Computed values

Al4As2PSb (Pm), neutral Al-on-As antisite (site 1 of 2), 32-atom cell; PBE; calculated energy of the lowest unoccupied state relative to the highest occupied state 0.138 eV
calcium boride CaB₆ (Pm-3m, No. 221); vdW-DF; calculated energy of the lowest unoccupied state relative to the highest occupied state 0.000 eV
Ga5AlN3P3 (P3m1), O substituting for N (next to 4 Ga), 1 in 12; r2SCAN+rVV10; calculated energy of the lowest unoccupied state relative to the highest occupied state 0.000 eV
SnSi₇C₈ (Cm, No. 8), V_{C}× (site 5 of 8), 32-atom cell; PBEsol; calculated energy of the lowest unoccupied state relative to the highest occupied state 0.061 eV
Ge (P-3m1, No. 164), Ga_{Ge}, 1 in 36; GFN1-xTB (tight binding); calculated energy of the lowest unoccupied state relative to the highest occupied state 0.000 eV
Cd2Zn2SiGeS8 (C2/m); optB88-vdW; calculated energy of the lowest unoccupied state relative to the highest occupied state 0.091 eV
Si2GeSn (R3m), neutral Si interstitial, 52-atom cell; PBE; calculated energy of the lowest unoccupied state relative to the highest occupied state 0.000 eV
Ga₃PAs₂ (P3m1, No. 156), V_{As}× (site 2 of 2), 24-atom cell; PBEsol0 (remark: doubtful: the step to a band edge, which was taken from another method's bands, may not hold here); calculated energy of the lowest unoccupied state relative to the highest occupied state 0.000 eV